At the r²SCAN level, AlBN₂ (space group No. 156) (-0.5% biaxial strain in the (0001) plane) shows a cell length a of 2.843 Å, a c of 4.656 Å, a mass per unit volume of 3.352 g/cm³, an average nearest-neighbour interatomic distance of 1.639 Å, a shortest bond length from Al to its first coordination sphere of 1.792 Å and a distance from aluminum to the furthest atom in its first coordination sphere of 1.882 Å.
At the HSE level, Pb₂SSe₂Sn₂Te (space group No. 8) (+2% biaxial strain in the (001) plane) shows a cell length a of 14.72 Å, a cell parameter along the b axis of 4.410 Å, a c of 7.389 Å, a mass per unit volume of 6.783 g/cm³, a shortest bond length from Pb to its first coordination sphere of 2.897 Å and a distance from lead to the furthest atom in its first coordination sphere of 3.353 Å.